Simulation summary

Calculations on ScHfRhPd in F-43m with r2SCAN yield an elastic constant (C11) of 194 GPa, an elastic constant (C12) of 136 GPa and an elastic constant (C44) of 50.5 GPa.

Calculations on monoclinic InSn in P21/m with r2SCAN yield an elastic constant (C44) of 15.9 GPa, an elastic constant (C55) of 7.4 GPa, an elastic constant (C66) of 12.4 GPa, an elastic constant (C15) of 0.3 GPa, an elastic constant (C25) of 0.2 GPa and an elastic constant (C35) of 0.0 GPa.